First-principles data

Within WC, CsLiNb<sub>2</sub>O<sub>6</sub> [R3] (remark: doubtful: it includes the strain energy of another functional's geometry) is found to have a heat of formation of -2.59 eV/atom.

Within PW91, O<sub>3</sub>S<sub>3</sub>V<sub>2</sub>Y<sub>2</sub> [P-4m2] (remark: doubtful: it includes the strain energy of another functional's geometry) is found to have a heat of formation of -2.03 eV/atom.

AlB<sub>3</sub>N<sub>2</sub>Sb<sub>2</sub> [R3m] was studied in RPBE (remark: doubtful: it includes the strain energy of another functional's geometry), where its heat of formation equals 0.36 eV/atom.

Ga<sub>2</sub>Ge<sub>2</sub>Te<sub>5</sub> [P-3m1] was studied in DFT-LDA (remark: doubtful: it includes the strain energy of another functional's geometry), where its heat of formation equals -0.12 eV/atom.

LaCrSi2O7 [Cmme] was studied in PBE+U, where its heat of formation equals -3.14 eV/atom.

BiCuO<sub>2</sub> [P4mm] was studied in MACE-MPA-0 (machine-learned potential) (remark: doubtful: it includes the strain energy of another functional's geometry), where its heat of formation equals -0.87 eV/atom.

Within DFT (PBEsol), AgBiF<sub>4</sub> [Cmmm] is found to have a heat of formation of -1.81 eV/atom.

K2TaNbO6 [Fm-3m] was studied in DFT-LDA (remark: doubtful: it includes the strain energy of another functional's geometry), where its heat of formation equals -2.98 eV/atom.

Within DFT (PBE), CaS<sub>2</sub>Sn [R-3m] is found to have a heat of formation of -1.25 eV/atom.

Within MACE-MPA-0 (machine-learned potential), HfO<sub>7</sub>Pb<sub>3</sub>Ti [I4mm] is found to have a heat of formation of -2.31 eV/atom.

Within MACE-MPA-0 (machine-learned potential), CoFe<sub>2</sub>Ni [P4/mmm] is found to have a heat of formation of 0.00 eV/atom.

InNaO [P4/mmm] was studied in DFT (PBEsol), where its heat of formation equals -0.93 eV/atom.

Within SevenNet-0 (machine-learned potential), CuPTe2 [P-4m2] is found to have a heat of formation of 0.07 eV/atom.

As measured, YAlO3 (perovskite, Pnma) has a formation enthalpy of -1813.4 kJ/mol (298 K). yttrium orthoaluminate [R-3c] was studied in SevenNet-0 (machine-learned potential), where its heat of formation equals -3.32 eV/atom.

Ge<sub>2</sub>Hg<sub>3</sub>K<sub>2</sub>Te<sub>8</sub> [C2] was studied in PBE+D3(BJ) (remark: doubtful: it includes the strain energy of another functional's geometry), where its heat of formation equals -0.26 eV/atom.

AlCoIr<sub>2</sub> [P3m1] was studied in revTPSS (remark: doubtful: it includes the strain energy of another functional's geometry), where its heat of formation equals -0.14 eV/atom.

C<sub>3</sub>GeSn<sub>4</sub> [P3m1] was studied in rev-vdW-DF2, where its heat of formation equals 0.75 eV/atom.

Within MACE-MPA-0+D3(BJ) (machine-learned potential), InO<sub>3</sub>Sc [R32] is found to have a heat of formation of -2.76 eV/atom.

Experimentally, HgTe (F-43m) has a formation enthalpy of -7.6 kcal/mol (298 K). NaCl-type mercuric telluride (initially in the B1 phase) was studied in MACE-MPA-0 (machine-learned potential), where its heat of formation equals -0.04 eV/atom.

Within LAK, As<sub>3</sub>Ga<sub>5</sub>PSb [Cm] (remark: doubtful: it includes the strain energy of another functional's geometry) is found to have a heat of formation of -0.42 eV/atom.

LiNaO<sub>8</sub>Ti<sub>4</sub> [F-43m] was studied in DFT (PBEsol) (remark: doubtful: it includes the strain energy of another functional's geometry), where its heat of formation equals -2.85 eV/atom.

Within DFT (r2SCAN), Ca<sub>2</sub>In<sub>2</sub>O<sub>5</sub> [Pmm2] is found to have a heat of formation of -2.30 eV/atom.

Within DFT (PBEsol), BiCa<sub>2</sub>O<sub>6</sub>Ta [P2<sub>1</sub>/c] is found to have a heat of formation of -2.53 eV/atom.

In<sub>2</sub>O<sub>2</sub>Te [I4/mmm] was studied in PBE+D3(BJ) (remark: doubtful: it includes the strain energy of another functional's geometry), where its heat of formation equals -0.92 eV/atom.

GeS<sub>4</sub>Sb<sub>2</sub> [I-4m2] was studied in DFT (PBE), where its heat of formation equals -0.14 eV/atom.

When Cu2In (P63/mmc) is measured, the formation enthalpy is -24 kJ/mol (η). Within DFT (PBE), Ni2In-type Cu<sub>2</sub>In is found to have a heat of formation of 0.08 eV/atom.

Within DFT (PBE), MoO<sub>6</sub>Pb<sub>2</sub>Ti [Fm-3m] is found to have a heat of formation of -1.93 eV/atom.

AlCoSbZr<sub>6</sub> [P-62c] was studied in DFT (PBEsol), where its heat of formation equals -0.48 eV/atom.

PrFe2GaP [I4mm] was studied in SevenNet-l3i5 (machine-learned potential), where its heat of formation equals -0.60 eV/atom.

La<sub>2</sub>Na<sub>2</sub>O<sub>3</sub>Se [Imm2] was studied in MACE-MPA-0 (machine-learned potential), where its heat of formation equals -2.45 eV/atom.

F<sub>3</sub>N<sub>3</sub>Pb<sub>2</sub>Zr<sub>2</sub> [Pmmm] was studied in PET-MAD-S 1.6 (machine-learned potential), where its heat of formation equals -1.74 eV/atom.

Within PET-OMat-S (machine-learned potential), HfTaSi4 [F222] is found to have a heat of formation of -0.46 eV/atom.